Simulation summary

Crystal  Space group  System  Method  Remark  Formation enthalpy [eV]
TiHf₃Se₈  -  point defect Vac(Se)⁰ (site 2 of 4) in a sheet, 36-atom supercell, referenced to the pure elements  DFT (PBEsol)  -  1.98
OsBa₂H₆  Fm-3m  point defect Vac(H)⁰, 36-atom supercell, referenced to the pure elements  DFT (PBEsol)  -  1.80
TiScO  P4/nmm  point defect Vac(O)⁰, 24-atom supercell, referenced to the pure elements  SevenNet-0 (machine-learned potential)  -  5.23
TiZr₄HfN₆  P3m1  point defect Vac(Zr)⁰ (site 2 of 4), 36-atom supercell, referenced to the pure elements  PET-MAD-S 1.6 (machine-learned potential)  -  2.69
IrRuYSi₂  I-4m2  point defect Vac(Ru)⁰, 25-atom supercell, referenced to the pure elements  MACE-MPA-0 (machine-learned potential)  -  2.05
NiAgAl2  P4/mmm  neutral Ni-on-Ag antisite, 32-atom cell, from the pure elements  DFT (PBEsol)  doubtful  -0.57
TiHf₂GeO₈  P2/m  point defect Ti(Hf)⁰, 24-atom supercell, referenced to the pure elements  hybrid DFT (HSE06)  doubtful  1.12
Sb₃Te₂S  P-3m1  point defect Vac(Sb)⁰ (site 2 of 3), 48-atom supercell, referenced to the pure elements  SCAN+rVV10  doubtful: it includes the strain energy of another functional's geometry  1.22
Hg₅SSeTe₃  Cm  point defect Vac(Hg)⁰ (next to 4 Te), 30-atom supercell, referenced to the pure elements  DFT-LDA  doubtful: it includes the strain energy of another functional's geometry  1.99
Zr2Ir3PtSi4  P-4m2  neutral Zr interstitial, 30-atom cell, from the pure elements  SCAN+rVV10  doubtful: it includes the strain energy of another functional's geometry  4.61
Zn₆SSe₂Te₃  Cm  point defect S(Te)⁰ (site 2 of 3), 24-atom supercell, referenced to the pure elements  hybrid DFT (HSE06)  -  -0.63
Mo₂WZrS₈  P3m1  point defect Vac(Mo)⁰ (site 1 of 2), 36-atom supercell, referenced to the pure elements  hybrid DFT (HSE06)  doubtful: it includes the strain energy of another functional's geometry  6.50
Ti2NbGe2  P4/mbm  neutral Nb vacancy, 40-atom cell, from the pure elements  MACE-MPA-0 (machine-learned potential)  -  2.60
CuHgSI  Pna21  neutral S interstitial, 32-atom cell, from the pure elements  DFT-LDA  doubtful: it includes the strain energy of another functional's geometry  0.48
ZnCd₅S₂Te₄  Pm  point defect Znᵢ⁰, 24-atom supercell, referenced to the pure elements  optB88-vdW  doubtful: it includes the strain energy of another functional's geometry  1.82
Ti₉HfGe₆  P312  point defect Hf(Ti)⁰ (site 1 of 4), 32-atom supercell, referenced to the pure elements  optPBE-vdW  doubtful: it includes the strain energy of another functional's geometry  -0.03
Ti2PtNiSi2  R3m  neutral Ti vacancy (10-fold site), 24-atom cell, from the pure elements  DFT (PBEsol)  -  4.49
Sn₂CdPbSe₄  Pm  point defect Vac(Sn)⁰ (site 2 of 2), 32-atom supercell, referenced to the pure elements  hybrid DFT (HSE06)  doubtful: it includes the strain energy of another functional's geometry  0.37
CsRbAuP  P21/m  neutral Rb vacancy, 32-atom cell, from the pure elements  DFT (PBEsol)  -  0.99
Cu₃Ba₄O₆Se  Im-3m  point defect Vac(O)⁰, 28-atom supercell, referenced to the pure elements  SevenNet-l3i5 (machine-learned potential)  -  1.95
In₆Ag₆Ba  C2/m  point defect Vac(In)⁰ (site 2 of 3), 26-atom supercell, referenced to the pure elements  hybrid DFT (HSE06)  doubtful: it includes the strain energy of another functional's geometry  1.25
CdHg5STe5  Cm  neutral Cd interstitial, 36-atom cell, from the pure elements  optPBE-vdW  doubtful: it includes the strain energy of another functional's geometry  0.80
Zr₂Hf₆N  Fm-3m  point defect Vac(Hf)⁰, 36-atom supercell, referenced to the pure elements  DFT (PBEsol)  doubtful  2.76
Al₆InScN₈  P3m1  point defect Vac(N)⁰ (site 1 of 8), 64-atom supercell, referenced to the pure elements  DFT (PBEsol)  -  5.44
Cr₄W  I4/m  point defect Hᵢ⁰, 25-atom supercell, W-rich conditions  hybrid DFT (HSE06)  doubtful: it includes the strain energy of another functional's geometry  0.26
Co₁₂MoNb₂Ta  I4mm  point defect Mo(Nb)⁰ (site 1 of 2), 32-atom supercell, referenced to the pure elements  DFT-LDA  doubtful: it includes the strain energy of another functional's geometry  0.66
Pt5GaP  P4/mmm  neutral Ga-on-Pt antisite (11-fold site), 28-atom cell, from the pure elements  hybrid DFT (HSE06)  doubtful: it includes the strain energy of another functional's geometry  1.00
Ga₄Nb₂Ti  I4/mmm  point defect Vac(Ga)⁰, 28-atom supercell, referenced to the pure elements  DFT (r2SCAN)  -  2.60
NbZr₂  P4/nmm  point defect Vac(Zr)⁰ (13-fold site), 24-atom supercell, Nb-rich conditions  SG4  doubtful: it includes the strain energy of another functional's geometry  3.05
MoW  P4/nmm  point defect Hᵢ⁰, 32-atom supercell, W-rich conditions  DFT (r2SCAN)  -  0.72
Al₃Ga₄ZnSr₂  P-4m2  point defect Vac(Sr)⁰, 30-atom supercell, referenced to the pure elements  DFT (PBEsol)  -  3.14
Tl2SeBr6  I4/m  neutral Se vacancy, 36-atom cell, from the pure elements  DFT-LDA  doubtful: it includes the strain energy of another functional's geometry  2.52